Compound; Space group; System; Functional; Remark; Result
C5H5AgClN3O3; P21212; H vacancy, site 4c at 0.26 0.53 0.7, in equilibrium with the phases into which the crystal would decompose; r2SCAN+rVV10 with HSE06 band edges; -; "formation energy with Fermi level at valence band top (charge 0) 1.57 eV; formation energy with Fermi level at valence band top (charge -1) 3.38 eV"
Cu₃GaAl₂Se₆; C2, no. 5; Mg replacing Ga, in the growth regime where the defect forms most readily; r2SCAN with HSE06 band edges; -; "formation energy with Fermi level at valence band top (charge 0) 0.88 eV; formation energy with Fermi level at valence band top (charge -1) 0.96 eV"
W₃Te₂Se₄; P6̄m2, no. 187; antisite Te on the W sublattice, Wyck. 1a, frac. coords. 0 0 0, most defect-favoring growth limit; r2SCAN+rVV10 with HSE06 band edges; further charges may be stable; "formation energy with Fermi level at valence band top (charge +2) 3.33 eV; formation energy with Fermi level at valence band top (charge +1) 3.53 eV; formation energy with Fermi level at valence band top (charge 0) 3.99 eV; formation energy with Fermi level at valence band top (charge -1) 4.83 eV"
Ag2GaAlSe4; I-4; Si on Ga's site, in the growth that favours it most; r2SCAN+rVV10 with HSE06 band edges; -; "formation energy with Fermi level at valence band top (charge +1) -0.36 eV; formation energy with Fermi level at valence band top (charge 0) 1.50 eV; formation energy with Fermi level at valence band top (charge -1) 3.38 eV"
NaAgZnF4; Imma; Ag vacancy, in the growth that favours it most; r2SCAN with HSE06 band edges; further charges may be stable; "formation energy with Fermi level at valence band top (charge 0) 0.39 eV; formation energy with Fermi level at valence band top (charge -1) 2.17 eV"
Ag14Mg2Te9; P-1; Mg vacancy, in the growth that favours it most; r2SCAN+rVV10 with HSE06 band edges; -; "formation energy with Fermi level at valence band top (charge 0) 0.28 eV; formation energy with Fermi level at valence band top (charge -1) 0.29 eV; formation energy with Fermi level at valence band top (charge -2) 0.33 eV"
MgCd₂Te₃; Cc, no. 9; antisite Mg on the Cd sublattice, Wyck. 4a, frac. coords. 0.0 0.42 0.0, most defect-favoring growth limit; r2SCAN+rVV10 with HSE06 band edges; -; formation energy with Fermi level at valence band top (charge 0) 0.01 eV
Ag2CdGeTe2Se2; C2; Se on Te's site, in the growth that favours it most; r2SCAN+rVV10 with HSE06 band edges; -; formation energy with Fermi level at valence band top (charge 0) 0.11 eV
ordered Mg₀.₂Zn₀.₈S; P3m1, no. 156; N replacing S, Wyck. 1a, frac. coords. 0 0 0.13, most defect-favoring growth limit; r2SCAN with HSE06 band edges; further charges may be stable; "formation energy with Fermi level at valence band top (charge +1) 3.26 eV; formation energy with Fermi level at valence band top (charge 0) 2.79 eV; formation energy with Fermi level at valence band top (charge -1) 3.35 eV"
Mg₂Al₂S₅; P3̄m1, no. 164; F replacing S, 2d (1/3, 2/3, z) with z = 0.81, growth limit where the defect's ΔH_f is lowest; r2SCAN+rVV10 with HSE06 band edges; -; "formation energy with Fermi level at valence band top (charge +1) -1.17 eV; formation energy with Fermi level at valence band top (charge -1) 3.93 eV"
Mg2B24C; P-4n2; interstitial H, in the growth that favours it most; r2SCAN with HSE06 band edges; -; "formation energy with Fermi level at valence band top (charge +1) 0.68 eV; formation energy with Fermi level at valence band top (charge 0) 3.03 eV; formation energy with Fermi level at valence band top (charge -1) 5.90 eV"
Na₅Nd₄Si₄O₁₆F; I4̄, no. 82; Al replacing Si, in the growth regime where the defect forms most readily; r2SCAN with HSE06 band edges; -; "formation energy with Fermi level at valence band top (charge 0) 1.90 eV; formation energy with Fermi level at valence band top (charge -1) 3.23 eV"